According to PBE, GeSi2O6 [C2] (uniaxial strain ∥ [001]: -2.4%) has an a-axis length of 8.876 angstrom, a b-axis length of 5.023 angstrom, a lattice parameter c of 5.442 angstrom, a mass density of 3.078 g/cm^3, a mean distance to the closest neighbouring atom of 1.644 angstrom and an average lateral strain of 0.565 %. At the SevenNet-l3i5 (machine-learned potential) level, the molybdenum chromium nitride Mo7CrN8 [P3m1] shows a formation energy per atom of -0.4 eV atom⁻¹. At the PBEsol level, RuNi3Si8 [Cmmm] (-0.5% biaxial strain in the (001) plane) shows an atomic volume of 13 Å^3/atom. According to vdW-DF-C09, BAlSb2 [R3m] (biaxially strained by -0.5% in the (0001) plane) has a calculated VBM–CBM gap of 0.0 eV. According to PBE, the copper magnesium hafnium sulfide Cu2MgHfS4 [P-3m1] has an atomic volume of 21 Å^3/atom. At the r2SCAN level, intermetallic Au2CuInSn4 [P2/m] (uniaxial strain ∥ [100]: +2.25%) shows an atomic volume of 24 Å^3/atom. According to PBE0@PBE, YGaO3 [P63/mmc] has a calculated VBM–CBM gap of 4.8 eV. At the SevenNet-l3i5 (machine-learned potential) level, MoV2TaCN3 [P3m1] shows a lowest ω_opt(Γ) (< 0 if imaginary) of 57.62 1/cm. According to vdW-DF-cx, the barium iron tantalum oxide Ba2FeTaO6 [P4/mmm] (remark: not the ground state) has an average DOS within approximately ±0.2 eV of the Fermi level of 0.234 states/eV per atom, a spin polarization near the Fermi level of -56.95 % and a maximum atom-resolved spin moment of 3.543 μ_B. According to rigid-ion Morse (force field), Sr2ZrTiO6 [Amm2] (remark: doubtful) has a lowest ω_opt(Γ) (< 0 if imaginary) of 93.25 1/cm. At the PBE+U level, brownmillerite-type AlCoCa2O5 shows a total magnetic moment per atom of 0.0 μB per atom. At the SevenNet-l3i5 (machine-learned potential) level, a two-dimensional crystal of hafnium selenide HfSe2 shows a mean 2D Young's modulus of 53.07 N/m.